Simulation summary

Formula  Space group  Theory  Remark  Bulk modulus B_0 [GPa]
MnCu2Ga  P4/mmm  DFT-PBEsol  not the ground state; doubtful: it relaxed to a cell whose proportions differ from the given one's by over 8%  147